When the reaction Hf(NO3)4 → HfN4O12* (with its ring open) at a full inhibitor layer of aniline (bound by aniline → C6H6N* + ½ H2; 2.7 per nm²) on bare W(110) (1.48 nm² cell) is calculated with optB88-vdW//r2SCAN+rVV10 (remark: not checked against measurements; from a constrained structure, not a true saddle; the inhibitors move aside, over an unknown barrier), the energy of the transition state with respect to the separated reactants is -2.80 eV.
We ran ωB97M-V//r2SCAN+rVV10 on the reaction O-[C5H10F3Si]* + Ru(EtCp)2 → O-Ru(EtCp)* + [C5H10F3Si]EtCp (Ru(EtCp)2 = bis(ethylcyclopentadienyl)ruthenium) at a full inhibitor layer of (dimethylamino)dimethyl(3,3,3-trifluoropropyl)silane (bound by SiMe2(C2H4CF3)(NMe2) + H* → SiC5H10F3* + C2H7N; 2.1 per nm²), less one molecule per cell, on non-crystalline SiO2 with 4.1 surface OH groups per square nanometer (A = 1.45 nm² per cell) (remark: not checked against measurements; a higher saddle may lie on the way; an unconfirmed saddle; one patch of a glass that a learned potential made; the slab has a lower form) and found that its energy of the transition state with respect to the separated reactants is 2.76 eV and its reaction barrier from the adsorbed state is 4.05 eV.
When the reaction [C4H10O3Si]H* + RuO4 → [C4H10O3Si]ORuO2(OH)* at a full inhibitor layer of butyltrihydroxysilane (bound by Si(nBu)(OH)3 → SiC4H11O3* + ½ H2; 5.4 per nm²) on bare Cu(111) (1.48 nm² cell) is calculated with r2SCAN+rVV10 (remark: not checked against measurements; the reference layer relaxed to a lower form), the energy of the transition state with respect to the separated reactants is 0.75 eV, the reaction barrier from the adsorbed state is 1.33 eV and the reaction energy to the adsorbed products, relative to the separated reactants is -1.03 eV.
We ran r2SCAN+rVV10 on the reaction [C2H3O2]* + Ru(acac)3 → acac* + [C2H3O2]Ru(acac)2* (Ru(acac)3 = tris(acetylacetonato)ruthenium) at a full inhibitor layer of acetic acid (bound by AcOH → C2H3O2* + ½ H2; 7.6 per nm²) on bare Ru(0001) (1.57 nm² cell) (remark: not checked against measurements; a structure isn't fully relaxed; a surface atom is drawn up, over an unknown barrier; from a constrained structure, not a true saddle) and found that its energy of the transition state with respect to the separated reactants is 5.41 eV and its reaction barrier from the adsorbed state is 6.03 eV.
We ran r2SCAN+rVV10 on the reaction [C6H5FN]* + HfCl4 → Cl* + [C6H5FN]HfCl3 at a full inhibitor layer of FC6H4NH2 (bound by FC6H4NH2 + OH* → C6H5NF* + H2O; 3.3 per nm²) on non-crystalline HfO2 with 6.7 surface OH groups per square nanometer (A = 1.19 nm² per cell) (remark: not checked against measurements; from a constrained structure, not a true saddle; one patch of a glass that a learned potential made; the constraint may raise the top) and found that its energy of the transition state with respect to the separated reactants is -0.15 eV and its reaction barrier from the adsorbed state is 0.61 eV.
When the reaction Ru(EtCp)2 → C14H17Ru* + H* (by C-H scission, on the surface's metal atoms; Ru(EtCp)2 = bis(ethylcyclopentadienyl)ruthenium) at a full inhibitor layer of butylsilane (bound by SiH3(nBu) → SiC4H11* + ½ H2; 5.6 per nm²) on pristine TiN(100) (A = 1.78 nm² per cell) is calculated with rev-vdW-DF2//r2SCAN+rVV10 (remark: not checked against measurements; a structure isn't fully relaxed; from a constrained structure, not a true saddle; the inhibitors move aside, over an unknown barrier), the energy of the transition state with respect to the separated reactants is 6.39 eV, the reaction barrier from the adsorbed state is 6.82 eV and the ETS(inhibited) − ETS(uninhibited), each at its best site is 5.91 eV.
We ran r2SCAN+rVV10 on the reaction O-H* + MoO2(acac)2 → O-MoO2(acac)* + Hacac (MoO2(acac)2 = bis(acetylacetonato)dioxomolybdenum) at a full inhibitor layer of acetic acid (bound by AcOH + OH* → C2H3O2* + H2O; 5.4 per nm²) on non-crystalline Al2O3 with 7.2 surface OH groups per square nanometer (A = 1.11 nm² per cell) (remark: not checked against measurements; one patch of a glass that a learned potential made; the inhibitors move aside, over an unknown barrier; the reference layer relaxed to a lower form; the slab has a lower form) and found that its energy of the transition state with respect to the separated reactants is 1.73 eV, its reaction energy to the adsorbed products, relative to the separated reactants is 0.92 eV and its E(separated products) − E(separated reactants) is 0.47 eV.
When the reaction [C9H21NO3Si]H* + Hf(NMe2)4 → [C9H21NO3Si]Hf(NMe2)3* + HNMe2 (Hf(NMe2)4 = tetrakis(dimethylamido)hafnium) at a full inhibitor layer of (3-aminopropyl)triethoxysilane (bound by APTES → SiC9H22NO3* + H*; 1.7 per nm²) on amorphous Si3N4, surface groups: 4.3 NH2/nm² + 4.3 NH/nm² (A = 1.16 nm² per cell) is calculated with ωB97M-V//r2SCAN+rVV10 (remark: not checked against measurements; an unconfirmed saddle; its edge-sharing tetrahedra may be unusually reactive; one patch of a glass that a learned potential made; the reference layer relaxed to a lower form; the slab has a lower form), the energy of the transition state with respect to the separated reactants is -0.41 eV and the reaction barrier from the adsorbed state is 0.67 eV.
We ran r2SCAN+rVV10 on the reaction MoO2Cl2 → MoO2Cl* + Cl* at a full inhibitor layer of pyridine (bound by pyridine → C5H4N* + ½ H2; 4.6 per nm²) on clean Mo(110) (A = 1.54 nm² per cell) (remark: not checked against measurements) and found that its energy of the transition state with respect to the separated reactants is -0.45 eV and its reaction energy to the adsorbed products, relative to the separated reactants is -0.99 eV.